DFT results

- a-InGaZnO4 (cooling rate 270 K/ps), In atom (bonded to 6 O; 3.82 Å from the defect) at interstitial H (charge -1; as H on metal; nearest metals In at 1.8 Å, In at 1.9 Å, In at 2.6 Å, Zn at 3.2 Å and In at 3.6 Å): r2SCAN meta-GGA (remark: not checked against measurements; a learned potential made the glass; usually not the lowest form at this charge; without the cell's charged background, about 0.2 eV higher per unit of positive charge; with the core hole its sign may differ) initial-state chemical shift of the In 1s binding energy from its mean in the defect-free film 0.07 eV, In 1s binding energy shift without final-state effects, relative to the same atom in the absence of the defect -0.08 eV